Simulation summary

orthorhombic silver(II) fluoride was studied in r2SCAN, where its K0 equals 57 GPa.
Within r2SCAN, CuMn2O3 in Immm is found to have a crystallographic density Dx of 5.97 g/cm^3, an E_hull (compound itself excluded from the hull) of 223 meV per atom, an E_coh per atom of 4.65 eV per atom and a N(EF) of 0.24 per eV per atom.
Within HSEsol, cubic gold(I) sulfide in Pn3̄m is found to have a net spin moment of 0.00 μB/atom.
Within r2SCAN, tetragonal CaLaSi₄ in I4̄m2 is found to have a volume of 21.4 Å³ per atom.
Within r2SCAN linear response, mean field, K2MnCl5 in P4/mmm is found to have a mean-field T_N from linear-response exchange constants of 262 K.
Within r2SCAN+U+rVV10, rhombohedral nickel(III) hydroxide in R3 is found to have a volume of 6.8 Å³ per atom.
Within r2SCAN, BaZrF6 in Cmme is found to have a K0 of 69 GPa.
AgBiCl6 in R-3 was studied in r2SCAN+rVV10, where its net spin moment equals 0.00 μB/atom.
NaHfOsH6 in F-43m was studied in r2SCAN, where its heat of formation equals -0.28 eV per atom.
manganese titanate-II was studied in r2SCAN, where its crystallographic density Dx equals 4.70 g/cm^3, its E_hull (compound itself excluded from the hull) equals 37 meV per atom and its E_coh per atom equals 6.08 eV per atom. As measured, it has a density of 4.68 g/cm³ (LiNbO3 structure (MnTiO3-II)).
monoclinic Na₄CuMn₅O₁₀ in C2/m was studied in r2SCAN, where its heat of formation equals -1.91 eV per atom.
rhombohedral thallium nickelate in R3 was studied in r2SCAN+U+rVV10, where its FM stabilisation energy against the most favourable competing order equals 21 meV per magnetic atom.
hexagonal Co₂TeSe in P6̄m2 was studied in r2SCAN+rVV10, where its crystallographic density Dx equals 7.90 g/cm^3, its E_hull (compound itself excluded from the hull) equals 113 meV per atom, its E_coh per atom equals 3.91 eV per atom and its N(EF) equals 0.58 per eV per atom.
Ir2NiSi in Pnma was studied in r2SCAN, where its largest local moment equals 0.52 μB, its Js equals 0.00 T, its magnitude of the spin polarisation of the Fermi-level density of states equals 0.0 % and its FM stabilisation energy against the most favourable competing order equals -4.9 meV per magnetic atom.
hexagonal LiSc₂Ga₃ in P6₃/mmc was studied in r2SCAN, where its crystallographic density Dx equals 4.79 g/cm^3, its E_coh per atom equals 3.54 eV per atom and its N(EF) equals 0.46 per eV per atom.
Within HSE06, tetragonal SrAgSF in P4/nmm is found to have a computed direct band gap of 2.37 eV.